DFT results

1. gas-phase reaction P(vinyl)3 → P(vinyl)2 + vinyl: PBE0-D3(BJ) (remark: not checked against measurements) bond dissociation enthalpy, ΔH_298 297.0 kJ mol⁻¹, entropy of reaction, ΔS_rxn (T = 298 K, P = 1 bar) 179 J/(mol K)
2. gas-phase reaction Si(vinyl)4 → Si(vinyl)3 + vinyl: CCSD(T)//PBE0-D3(BJ) (remark: not checked against measurements) bond dissociation enthalpy, ΔH_298 402.0 kJ mol⁻¹
3. gas-phase reaction InF3(OH2) → InF3 + H2O: PBE0-D3(BJ) (remark: this method missed its lab check) bond dissociation enthalpy, ΔH_298 91.8 kJ mol⁻¹, entropy of reaction, ΔS_rxn (T = 298 K, P = 1 bar) 120 J/(mol K)
4. gas-phase reaction PtMe2(tmeda) → PtMe2 + tmeda, tmeda: tetramethylethylenediamine: PBE0-D3(BJ) (remark: not checked against measurements) bond dissociation enthalpy, ΔH_298 204.2 kJ mol⁻¹, entropy of reaction, ΔS_rxn (T = 298 K, P = 1 bar) 211 J/(mol K)
5. gas-phase reaction Rh(hfac)(chd) → Rh(chd) + hfac, chd: 1,3-cyclohexadiene, hfac: hexafluoroacetylacetonato: r2SCAN-D4//PBE0-D3(BJ) (remark: not checked against measurements; a structure keeps a stray imaginary mode) bond dissociation enthalpy, ΔH_298 499.7 kJ mol⁻¹
6. the gas-phase reaction GeMe3(nPr) → GeMe3 + nPr: ωB97M(2)//PBE0-D3(BJ) bond dissociation enthalpy, ΔH_298 331.2 kJ mol⁻¹
7. the gas-phase reaction BCl3(SMe2) → BCl3 + Me2S: CCSD(T)//PBE0-D3(BJ) bond dissociation enthalpy, ΔH_298 63.8 kJ mol⁻¹
8. gas-phase reaction HfCl3(OEt) → HfCl3 + OEt: r2SCAN-D4//PBE0-D3(BJ) (remark: not checked against measurements) bond dissociation enthalpy, ΔH_298 492.8 kJ mol⁻¹
9. gas-phase reaction NbF4(NiPr2) → NbF4 + NiPr2: ωB97M-V//PBE0-D3(BJ) (remark: not checked against measurements) bond dissociation enthalpy, ΔH_298 295.4 kJ mol⁻¹, ΔG_rxn at 298 K and 1 bar 236 kJ mol⁻¹, ΔG_rxn at 500 K and 1 bar 195 kJ mol⁻¹, ΔG_rxn at 700 K and 1 bar 154 kJ mol⁻¹
10. gas-phase reaction TiFCl3 → TiFCl2 + Cl: ωB97M(2)//PBE0-D3(BJ) bond dissociation enthalpy, ΔH_298 378.5 kJ mol⁻¹
11. the gas-phase reaction AlF3(NCMe) → AlF3 + MeCN, NCMe: acetonitrile: ωB97M-V//PBE0-D3(BJ) (remark: this method missed its lab check) bond dissociation enthalpy, ΔH_298 128.8 kJ mol⁻¹, ΔG_rxn at 298 K and 1 bar 88 kJ mol⁻¹, ΔG_rxn at 500 K and 1 bar 59 kJ mol⁻¹, ΔG_rxn at 700 K and 1 bar 30 kJ mol⁻¹
12. gas-phase reaction ZrCl2(OiPr)2 → ZrCl2(OiPr) + OiPr: ωB97M(2)//PBE0-D3(BJ) (remark: not checked against measurements) bond dissociation enthalpy, ΔH_298 493.9 kJ mol⁻¹
13. gas-phase reaction W(CO)5(PH3) → W(CO)5 + PH3: ωB97M-V//PBE0-D3(BJ) (remark: this method missed its lab check) bond dissociation enthalpy, ΔH_298 161.8 kJ mol⁻¹, ΔG_rxn at 298 K and 1 bar 116 kJ mol⁻¹, ΔG_rxn at 500 K and 1 bar 82 kJ mol⁻¹, ΔG_rxn at 700 K and 1 bar 49 kJ mol⁻¹
14. gas-phase reaction InH2(OEt) → InH2 + OEt: PBE0-D3(BJ) (remark: not checked against measurements) bond dissociation enthalpy, ΔH_298 307.0 kJ mol⁻¹, entropy of reaction, ΔS_rxn (T = 298 K, P = 1 bar) 162 J/(mol K)
15. gas-phase reaction SiMe3(NCO) → SiMe3 + NCO: PBE0-D3(BJ) (remark: not checked against measurements) bond dissociation enthalpy, ΔH_298 507.8 kJ mol⁻¹, entropy of reaction, ΔS_rxn (T = 298 K, P = 1 bar) 159 J/(mol K)
16. the gas-phase reaction InI2 → InI + I: CCSD(T)//PBE0-D3(BJ) (remark: not checked against measurements) bond dissociation enthalpy, ΔH_298 85.9 kJ mol⁻¹